Calculated properties

| crystal | system | functional | remark | result |
|---|---|---|---|---|
| α-cristobalite SiO2(101) with 4.9 single silanols per nm² | reaction O-HfCl3* + H2Se → O-HfCl2(SeH)* + HCl (co-reactant's ligand exchange; following O-H* + HfCl4 → O-HfCl3* + HCl; the grafted Hf is bonded to one O and one OH of the surface), 1.63 nm² cell | transition-state theory on r²SCAN+rVV10 | this method missed its lab check on barriers; a lower path may exist; the products lie above the transition state | log10(k/s⁻¹) from the adsorbed state at 300 °C 4.5; log10(k/s⁻¹) from the adsorbed state at 400 °C 5.7 |
| Si(111) with one H on each top Si atom | etch step (*Si)3SiH + H2O(g) + H2O(g) → (*Si)3Si(OH) + H2(g) + H2O(g) (H2O replacing H, with a second H2O as the proton's relay), lateral cell area of 1.15 nm² | transition-state theory on HSE06-D3(BJ)//r²SCAN+rVV10 | r2SCAN+rVV10 missed its lab check on barriers | log10(k/s⁻¹) from the adsorbed state at 25 °C -9.0; log10(k/s⁻¹) from the adsorbed state at 250 °C -1.0; log10(k/s⁻¹) from the adsorbed state at 600 °C 3.2 |
| H-covered Si(001)-2×1, with its top three layers of Ge | reaction H* + H* → H2(g) (recombinative desorption) with one atom from each of two neighbouring top atoms that aren't dimerised (GeH-H and GeH-H), 2.36 nm² slab cell | transition-state theory on HSE06-D3(BJ)//r²SCAN+rVV10 | r2SCAN+rVV10 missed its lab check on barriers; a lower path may exist | decadic logarithm of the kinetic constant for passing over the barrier, k in s⁻¹, at 400 °C -0.6; decadic logarithm of the kinetic constant for passing over the barrier, k in s⁻¹, at 600 °C 3.1; decadic logarithm of the kinetic constant for passing over the barrier, k in s⁻¹, at 800 °C 5.5; decadic logarithm of the kinetic constant for passing over the barrier, k in s⁻¹, at 1000 °C 7.1 |